DFT results

[r²SCAN+rVV10] SrSiF6 (strontium hexafluorosilicate) [R-3m, rhombohedral], (11-20) face: electron affinity (semilocal DFT) = 0.91 eV, E_vac − E_VBM (semilocal DFT) = 9.62 eV
[r²SCAN+rVV10] LaAsS4 [P2_1/m, monoclinic], (001) face (remark: the crystal distorts in a learned potential): electron affinity (semilocal DFT) = 5.05 eV, E_vac − E_VBM (semilocal DFT) = 6.64 eV
[r²SCAN+rVV10] wurtzite-stannite Cu2CdGeS4 [Pmn21], (010) surface: electron affinity (semilocal DFT) = 4.38 eV, E_vac − E_VBM (semilocal DFT) = 5.21 eV
[r²SCAN+rVV10] InGa2AlO6 [C2/c, monoclinic], (110) face (remark: about 0.6 eV more on a face of like energy): electron affinity (semilocal DFT) = 4.39 eV, E_vac − E_VBM (semilocal DFT) = 7.14 eV
[r²SCAN+rVV10] RbCrV2O7 [P2/c], (100) surface: electron affinity (semilocal DFT) = 2.25 eV, E_vac − E_VBM (semilocal DFT) = 3.56 eV
[r²SCAN+rVV10] CaBiO3 [P2_1/c, monoclinic], (010) face (remark: about 0.8 eV less on a face of like energy; the crystal distorts in a learned potential): electron affinity (semilocal DFT) = 3.94 eV, E_vac − E_VBM (semilocal DFT) = 4.96 eV
[r²SCAN+rVV10] Cu2Al2TeSe3 [C2], (001) surface: electron affinity (semilocal DFT) = 3.87 eV, E_vac − E_VBM (semilocal DFT) = 5.25 eV
[r²SCAN+rVV10] Ag3AsS4 (silver thioarsenate) [Pmn2_1, orthorhombic], (010) face: electron affinity (semilocal DFT) = 4.87 eV, E_vac − E_VBM (semilocal DFT) = 5.82 eV